First-principles data

Compound	System	Functional	Remark	Result
bare tetragonal W2N(001), of the β-Mo2N type	MoO2Cl2 adsorbed on a full inhibitor layer of (dimethylamino)trimethylsilane (bound by SiMe3(NMe2) → SiC5H14N* + ½ H2; 2.0 per nm²), 1.46 nm² cell	transition-state theory on rev-vdW-DF2//r2SCAN+rVV10	not checked against measurements; its electronic state is in doubt; the slab has a lower form; with estimated vibrations	Arrhenius desorption activation energy of the intact molecule at 400 °C 5.32 eV; log10(k_des/s⁻¹) for molecular desorption at 250 °C -31.9; log10(k_des/s⁻¹) for molecular desorption at 400 °C -20.4; log10(k_des/s⁻¹) for molecular desorption at 550 °C -13.2
Si0.5Ge0.5(100), with OH on each dimer's Si and H on its Ge, on alternate sides of the row	reaction O-H* + HfCl4 → O-HfCl3* + HCl, 1.22 nm² cell	r2SCAN+rVV10	this method missed its lab check on barriers; one random arrangement of the alloy	activation energy from the adsorbed state 0.74 eV; ΔE‡ relative to the separated reactants -0.47 eV
a-Al2O3 (7.2 OH/nm²) bearing O-Co(C5H5)* formed by O-H* + Cp2Co → O-Co(C5H5)* + CpH	reaction Co(C5H5)* + H2 → CoH(C5H5)* + H* (with that H on an atom that held the fragment), 1.11 nm² cell	r2SCAN+rVV10	not checked against measurements; its electronic state is in doubt; one patch of a glass that a learned potential made; the precursor's own reaction is doubtful; the reference surface isn't in its lowest form; the slab has a lower form	ΔE‡ relative to the separated reactants 0.17 eV
bare (100) face of TiN	inhibitor layer of phenol (bound by phenol → C6H5O* + ½ H2), 1.78 nm² cell	r2SCAN+rVV10	this method missed its lab check on layers' densities and losses; its electronic state is in doubt	reaction energy per added molecule from 0 to 0.6 per nm² -1.96 eV